Calculated properties

formula  space group  case  theory  remark  result  experimental value
GeBiSbTe4  R3m  two-dimensional (2D) nanosheet, 1-layer-thick film  rev-vdW-DF2  doubtful  electron affinity 4.34 eV  -
TiMoC(11-20) slab  P3m1  7.5 Å thick film  PBEsol  -  work function 3.60 eV  -
SnGeSi4N8  Pm  -  HSE06  -  theoretical widest gap near the Fermi level 4.103 eV; theoretical gap between filled and empty levels 4.103 eV  -
ZrSnS4(110) slab  Imma  10.2 Å thick film  TPSS  doubtful: it includes the strain energy of another functional's geometry  surface energy 0.30 J/m2  -
In2GaAl2P5  R3m  -  SevenNet-0 (machine-learned potential)  -  bulk modulus 71 GPa  -
MoSeTe  R3m  -  PET-OMAD-S+D3(BJ) (machine-learned potential)  -  volume 20.6 Å³/atom  -
rock-salt SnP  Fm-3m  neutral Sn vacancy, 32-atom cell  revPBE  -  density of states within about 0.4 eV of the Fermi level 0.364 states/eV per atom  -
alpha-SnO  -  two-dimensional (2D) nanosheet, 1-layer-thick film  rVV10  -  theoretical smallest direct gap 3.143 eV  bulk SnO (P4/nmm): smallest direct gap 2.5 eV